DFT results

reaction Cu(vtms)* → Cu* + vtms* on Cu(111), vtms: vinyltrimethylsilane, SiC5H12 by r²SCAN+rVV10//rev-vdW-DF2 (remark: the same calculation in rev-vdW-DF2 missed its lab check; DFT didn't follow the whole path) => activation barrier from the adsorbed reactant 0.84 eV
reaction MoH2Cp2* + O* → MoH2(cyclo[CCHCHCHCH])(Cp)* + OH* on Mo(111) by optB88-vdW//rev-vdW-DF2 (remark: this method puts whole depositions too far uphill; an adsorbate's ring lies on the surface, and has nearly left its metal) => reaction energy (each species adsorbed separately) 0.22 eV